Q: What does HISS give for the Mg3Se2Te (010) surface (Cc, No. 9) (slab thickness = 19.4 Å) (remark: doubtful: it includes the strain energy of another functional's geometry)?
A: The surface energy per unit area is 0.4 J/m^2.

Task: estimate the GGA-PBEsol result for the (311) face of Pt-Ag compound PtAg3 (Pm-3m, No. 221) (slab thickness = 7.3 Å).
Answer: surface energy per unit area 1.5 J/m^2

Task: estimate the vdW-DF2 result for a freestanding sheet of scandium iodide (ScI3) (R-3, No. 148) (4L).
Answer: electron affinity χ 4.4 eV

Q: What does r²SCAN give for Fe substituting for W in hP12-WB2 (P63/mmc) (1 in 16)?
A: The lattice parameter a is 3.007 angstrom, the unit cell dimension c is 13.93 angstrom, the average distance from the dopant site to its 10 nearest neighbors is 2.331 angstrom and the relative change in mean atomic volume is -0.473 %.

Q: What does HSE give for ordered Cd0.2Hg0.8S0.4Se0.6 (Cm, No. 8) (remark: doubtful: it includes the strain energy of another functional's geometry)?
A: The E_mix (ref. Cd5S2Se3 and Hg5S2Se3, both Cm) is -3.947 meV per atom.

Task: estimate the GGA-PBEsol result for the (11-20) surface of Co2NiCu (R3m) (6.2 Å film).
Answer: surface energy per unit area 2.6 J/m^2

Task: estimate the HSEsol result for the hafnium tungsten sulfide HfWS4 (P21, No. 4).
Answer: calculated bandgap 0.0 eV

Q: What does GGA-PBEsol give for the Zr-In compound Zr2In (C2/m, No. 12)?
A: The DOS within ~0.2 eV of EF is 0.704 states/eV per atom.

Task: estimate the HSEsol result for the (11-20) face of magnesium actinium rhenium oxide MgAcReO6 (P312, No. 149) (slab thickness = 5.2 Å).
Answer: calculated Eg^dir 2.807 eV

Task: estimate the HLE17 result for a neutral missing Al atom (VAl) in lithium silver aluminum selenide LiAgAl2Se4 (I-42m, No. 121) (simulation box of 40 atoms).
Answer: net spin magnetic moment per cell 3 Bohr magnetons and highest spin moment of any atom 0.308 Bohr magnetons

Task: estimate the GGA-PBEsol result for the K2CdGeSe4 (100) surface (I-42m, No. 121) (slab thickness = 11.9 Å).
Answer: surface energy per unit area 0.2 J/m^2

Task: estimate the MS1 result for the Fe-Ni compound Fe3Ni5 (R3m, No. 160).
Answer: DOS within ~0.4 eV of EF 0.792 states/eV per atom, spin polarization ratio near the Fermi energy -58.13 % and highest spin moment of any atom 2.684 Bohr magnetons

Q: What does PET-MAD-S 1.6 (machine-learned potential) give for the (110) face of calcium rhodium nitride CaRhN (P4/mmm, No. 123) (slab thickness = 10.1 Å)?
A: The surface energy per unit area is 0.8 J/m^2.

Q: What does r²SCAN give for a substitutional Co dopant (CoCr) in chromium (Cr) (Im-3m, No. 229) (1/32 substitution) (remark: doubtful)?
A: The DOS within ~0.4 eV of EF is 0.238 states/eV per atom, the spin polarization ratio near the Fermi energy is 46.75 %, the net spin magnetic moment per cell is 3.7 Bohr magnetons and the highest spin moment of any atom is 2.630 Bohr magnetons.

Q: What does r2SCAN+D3(BJ) give for a freestanding sheet of ordered GaTe0.5Se0.5 (Pnma, No. 62) (1-layer-thick film)?
A: The electron affinity χ is 3.7 eV.

Q: What does SCAN+rVV10 give for the niobium molybdenum chromium nitride NbMo2CrN2 (P4mm, No. 99) (remark: doubtful)?
A: The magnetic moment per atom is 0.3 Bohr magnetons per atom.

Q: What does HSE give for the (100) face of barium zinc aluminum germanide BaZn2AlGe (I4mm, No. 107) (slab thickness = 8.9 Å) (remark: doubtful: it includes the strain energy of another functional's geometry)?
A: The surface energy per unit area is 0.8 J/m^2.

Q: What does r²SCAN give for an As-for-Ge substitution (AsGe) in tantalum niobium germanide TaNb2Ge2 (P4/mbm, No. 127) (1/12 substitution)?
A: The lattice parameter a is 6.838 angstrom, the unit cell dimension c is 3.558 angstrom, the average distance from the dopant site to its 9 nearest neighbors is 2.678 angstrom and the relative change in mean atomic volume is 0.101 %.

In experiments on SiO2 (amorphous, fused silica), the band gap is 9.0 eV (298 K).
Task: estimate the GW (G₀W₀@r2SCAN) result for coesite (silica).
Answer: calculated largest gap near EF 8.997 eV and calculated energy separation between the highest filled and lowest empty states 8.997 eV

Task: estimate the r2SCAN+D3(BJ) result for Br substituting for Te (next to 1 Mo and 2 Ta) in TaMo3Se6Te2 (P1) (1 in 4).
Answer: DOS within ~0.4 eV of EF 0.227 states/eV per atom

Q: What does r2SCAN+SOC give for the (11-20) face of potassium zinc antimonide KZnSb (P-6m2, No. 187) (slab thickness = 11.2 Å)?
A: The electron affinity χ is 2.8 eV.

Q: What does r²SCAN give for the Y-Ni-Al-Ga compound Y6Ni6Al2Ga (Immm, No. 71)?
A: The average bond length from Al to its 4 closest atoms is 2.519 angstrom.

Task: estimate the DFT-LDA result for Zn8N4H3F (C222, No. 21) (remark: doubtful: it includes the strain energy of another functional's geometry).
Answer: E_mix (ref. Zn2NF and Zn2NH, both I41/amd) -8.945 meV per atom

Task: estimate the HSE result for a film, in (010) orientation, of ordered Mg0.2Cd0.8Se (~9 Å thick ({110} of the parent cubic lattice), outermost Se replaced by Te).
Answer: calculated bandgap 2.2 eV

Q: What does MEAM (force field) give for the Mn-Fe-Ni compound Mn2Fe3Ni2 (C2/m, No. 12) (remark: not the ground state)?
A: The isotropic shear modulus μ (Hill approximation) is 54.74 GPa, the Young's modulus E in the Hill approximation is 147.6 GPa, the isotropic Poisson ratio (VRH) is 0.348, the polycrystalline longitudinal elastic wave velocity vl is 5.430 km/s, the transverse elastic wave velocity in the polycrystal is 2.623 km/s and the elastic Debye temperature θD is 385.9 K.

Task: estimate the optB88-vdW result for the (001) face of Ta-W compound Ta2W3 (P4/mmm, No. 123) (slab thickness = 8.0 Å).
Answer: work function Φ 4.2 eV

Q: What does SevenNet-0 (machine-learned potential) give for a neutral Si vacancy in Mg2Si (Fm-3m) (48-atom cell, Si-rich)?
A: The defect formation enthalpy ΔHf is 1.4 eV.

Task: estimate the PET-OMat-S (machine-learned potential) result for the CaCo2Si2N (100) surface (I4/mmm, No. 139) (slab thickness = 5.5 Å).
Answer: surface energy per unit area 1.8 J/m^2

Task: estimate the MACE-MPA-0 (machine-learned potential) result for cadmium metaniobate (CdNb2O6) (P-31m, No. 162).
Answer: volume 13 A^3/atom

Q: What does r2SCAN+rVV10 give for a P-for-O substitution (PO) (next to 2 Ca and 4 Sr) in ordered Sr0.75Ca0.25O (Cmmm, No. 65) (1/16 substitution)?
A: The net spin magnetic moment per cell is 1 Bohr magnetons and the highest spin moment of any atom is 0.574 Bohr magnetons.

Q: What does HSE give for a neutral missing Au atom (VAu) in Au-Cu compound AuCu4 (C2/m, No. 12) (30-site supercell, μ_Au at the Au-rich limit) (remark: doubtful: it includes the strain energy of another functional's geometry)?
A: The defect formation enthalpy ΔHf is 1.3 eV.

Task: estimate the HSE result for the (10-10) face of gadolinium palladium antimonide GdPdSb (P63mc, No. 186) (slab thickness = 15.8 Å) (remark: doubtful: it includes the strain energy of another functional's geometry).
Answer: surface energy per unit area 1.2 J/m^2